First-principles data

Crystal, Functional, Radius of the largest sphere containing no nuclei [Å]
asymmetric 33.6° grain boundary (-2 -13 5)/(-3 -3 2) (Σ33) in fcc Au, r²SCAN, 2.31